{"formula": "ordered Ga0.5Al0.5N", "sg": "P3m1", "case": "biaxially strained by +1% in the (10-10) plane", "xc": "PET-MAD-S 1.6 (machine-learned potential)", "strain energy Es [meV/atom]": 2.732, "half-trace of the in-plane stress tensor (compression negative) [GPa]": 3.923}
{"formula": "t-ZrO2", "case": "+3.38% shear, axes [110] and [001]", "xc": "rigid-ion Morse (force field)", "remark": "doubtful", "strain energy Es [meV/atom]": 4.370, "shear stress σs [GPa]": 3.766}
{"formula": "ordered Ge0.5Si0.5O2", "sg": "Cmmm", "case": "biaxially strained by +1% in the (001) plane", "xc": "DFT (PBEsol)", "strain energy Es [meV/atom]": 2.178, "half-trace of the in-plane stress tensor (compression negative) [GPa]": 4.266}
{"formula": "potassium lanthanum tin oxide KLaSn2O6", "sg": "P4/mmm", "case": "biaxially strained by +1% in the (110) plane", "xc": "r2SCAN+rVV10", "strain energy Es [meV/atom]": 2.723, "half-trace of the in-plane stress tensor (compression negative) [GPa]": 3.238}
{"formula": "yttrium indium gallium oxide Y2InGaO6", "sg": "P-6m2", "case": "biaxially strained by +3% in the (0001) plane", "xc": "PET-OMAD-S (machine-learned potential)", "strain energy Es [meV/atom]": 14.54, "half-trace of the in-plane stress tensor (compression negative) [GPa]": 5.521}
{"formula": "magnesium cadmium zinc selenide Mg3CdZn2Se6", "sg": "P3m1", "case": "+1.12% shear, axes [1-100] and [0001]", "xc": "MACE-MPA-0 (machine-learned potential)", "strain energy Es [meV/atom]": 0.159, "shear stress σs [GPa]": 0.171}
{"formula": "AlGaHfMoO8", "sg": "Cm", "case": "biaxially strained by +2.4% in the (010) plane", "xc": "DFT (r2SCAN)", "strain energy Es [meV/atom]": 13.56, "half-trace of the in-plane stress tensor (compression negative) [GPa]": 7.139}
{"formula": "Hf4Se7Te", "sg": "Pm", "case": "+3% biaxial strain in the (001) plane", "xc": "PET-OMAD-S+D3(BJ) (machine-learned potential)", "strain energy Es [meV/atom]": 14.59, "half-trace of the in-plane stress tensor (compression negative) [GPa]": 3.279}
{"formula": "BiSbTe3", "case": "nanosheet, strained +0.8% along both in-plane axes", "xc": "PET-OMAD-S (machine-learned potential)", "strain energy Es [meV/atom]": 0.707, "average in-plane stress (tensile positive) [N/m]": 0.438}
{"formula": "tsumoite (BiTe)", "case": "biaxially strained by +0.8% in the (0001) plane", "xc": "GFN1-xTB (tight binding)", "strain energy Es [meV/atom]": 0.594, "half-trace of the in-plane stress tensor (compression negative) [GPa]": 0.384}
{"formula": "LiOH", "sg": "P4/nmm", "case": "+1.5% strain along [100], no Poisson relaxation", "xc": "PBE+D3", "strain energy Es [meV/atom]": 0.432, "axial stress under uniaxial loading (tensile positive) [GPa]": 1.080}
{"formula": "scandium indium gallium nitride ScInGa2N4", "sg": "Pm", "case": "+4.5% strain along [100], no Poisson relaxation", "xc": "DFT (PBE)", "strain energy Es [meV/atom]": 18.41, "axial stress under uniaxial loading (tensile positive) [GPa]": 9.593}
{"formula": "Ti3Co3GeSi2", "sg": "P-62m", "case": "biaxially strained by -1.6% in the (0001) plane", "xc": "MACE-MPA-0 (machine-learned potential)", "strain energy Es [meV/atom]": 4.062, "half-trace of the in-plane stress tensor (compression negative) [GPa]": -3.216}
{"formula": "ordered Mo0.5W0.5O3", "sg": "Amm2", "case": "biaxially strained by +0.8% in the (001) plane", "xc": "DFT (r2SCAN)", "remark": "doubtful: it includes the strain energy of another functional's geometry", "strain energy Es [meV/atom]": 1.986}
{"formula": "ordered Mg0.25Zn0.75O", "sg": "Pm", "case": "biaxially strained by +1.5% in the (010) plane", "xc": "rigid-ion Morse (force field)", "strain energy Es [meV/atom]": 3.590, "half-trace of the in-plane stress tensor (compression negative) [GPa]": 3.288}
{"formula": "Cd2Zn3S3Se2", "sg": "R3m", "case": "+3% uniaxial strain parallel to [0001]", "xc": "Stillinger-Weber (force field)", "strain energy Es [meV/atom]": 6.501, "axial stress under uniaxial loading (tensile positive) [GPa]": 2.961}
{"formula": "Li6SiMoO8", "sg": "Pm", "case": "+1.5% biaxial strain in the (001) plane", "xc": "PET-OMAD-S (machine-learned potential)", "strain energy Es [meV/atom]": 1.809, "half-trace of the in-plane stress tensor (compression negative) [GPa]": 1.804}
{"formula": "zirconium titanium platinum silicide Zr2TiPtSi4", "sg": "Pm", "case": "biaxially strained by -2% in the (001) plane", "xc": "DFT (PBEsol)", "strain energy Es [meV/atom]": 6.386, "half-trace of the in-plane stress tensor (compression negative) [GPa]": -3.518}
{"formula": "ordered GaSb0.25As0.75", "sg": "P-43m", "case": "+3% strain along [110], no Poisson relaxation", "xc": "DFT (PBEsol)", "strain energy Es [meV/atom]": 7.300, "axial stress under uniaxial loading (tensile positive) [GPa]": 3.334}
{"formula": "ordered GeSe0.5Te0.5", "sg": "Cm", "case": "+0.75% uniaxial strain parallel to [010]", "xc": "DFT (PBEsol)", "strain energy Es [meV/atom]": 0.291, "axial stress under uniaxial loading (tensile positive) [GPa]": 0.607}
{"formula": "ordered In0.25Ga0.75P", "sg": "R3m", "case": "-1.2% uniaxial strain parallel to [1-100]", "xc": "GFN1-xTB (tight binding)", "strain energy Es [meV/atom]": 1.006, "axial stress under uniaxial loading (tensile positive) [GPa]": -1.162}
{"formula": "Sr2HgB2O6", "sg": "R-3m", "case": "(0001) plane strained biaxially by -3%, remaining dimensions unchanged", "xc": "PET-OMAD-S+D3(BJ) (machine-learned potential)", "strain energy Es [meV/atom]": 23.35, "half-trace of the in-plane stress tensor (compression negative) [GPa]": -10.66}
{"formula": "Zr3Te2S", "sg": "R32", "case": "biaxially strained by +1.6% in the (0001) plane", "xc": "BLYP", "strain energy Es [meV/atom]": 4.719, "half-trace of the in-plane stress tensor (compression negative) [GPa]": 1.974}
{"formula": "lanthanum yttrium aluminum oxide La2YAl3O9", "sg": "Cmmm", "case": "biaxially strained by -0.8% in the (001) plane", "xc": "DFT (PBE)", "strain energy Es [meV/atom]": 1.704, "half-trace of the in-plane stress tensor (compression negative) [GPa]": -3.104}
{"formula": "tin zinc oxide Sn3ZnO4", "case": "nanosheet, strained +4.5% along both in-plane axes", "xc": "PET-MAD-S 1.6 (machine-learned potential)", "strain energy Es [meV/atom]": 40.30, "average in-plane stress (tensile positive) [N/m]": 3.569}
{"formula": "BiSb3Te6", "sg": "Pm", "case": "-3% strain along [010], no Poisson relaxation", "xc": "PBE+D3(BJ)", "strain energy Es [meV/atom]": 7.246, "axial stress under uniaxial loading (tensile positive) [GPa]": -2.501}
{"formula": "gallium telluride GaTe", "case": "nanosheet, strained +6% along both in-plane axes", "xc": "SevenNet-l3i5+D3(BJ) (machine-learned potential)", "strain energy Es [meV/atom]": 50.72, "average in-plane stress (tensile positive) [N/m]": 3.403}
{"formula": "Ti-Co-Al compound TiCo2Al2", "sg": "I4/mmm", "case": "(001) plane strained biaxially by +2%, remaining dimensions unchanged", "xc": "EAM (force field)", "strain energy Es [meV/atom]": 7.244, "half-trace of the in-plane stress tensor (compression negative) [GPa]": 3.770}
{"formula": "ordered Mg0.2Zn0.8O", "sg": "R3m", "case": "biaxially strained by +3% in the (0001) plane", "xc": "rigid-ion Morse (force field)", "strain energy Es [meV/atom]": 15.63, "half-trace of the in-plane stress tensor (compression negative) [GPa]": 6.920}
{"formula": "Ni-Al compound Ni3Al2", "sg": "P4/mmm", "case": "biaxially strained by +2.25% in the (001) plane", "xc": "PET-OMat-S (machine-learned potential)", "strain energy Es [meV/atom]": 4.516, "half-trace of the in-plane stress tensor (compression negative) [GPa]": 3.029}
{"formula": "indium tungsten oxide In6WO12", "sg": "R-3", "case": "-1% uniaxial strain parallel to [11-20]", "xc": "DFT (r2SCAN)", "strain energy Es [meV/atom]": 0.695, "axial stress under uniaxial loading (tensile positive) [GPa]": -1.618}
{"formula": "Ti-Al-Nb-Ru compound TiAlNb5Ru7", "sg": "Amm2", "case": "+3% uniaxial strain parallel to [010]", "xc": "PET-OMAD-S (machine-learned potential)", "strain energy Es [meV/atom]": 8.445, "axial stress under uniaxial loading (tensile positive) [GPa]": 5.871}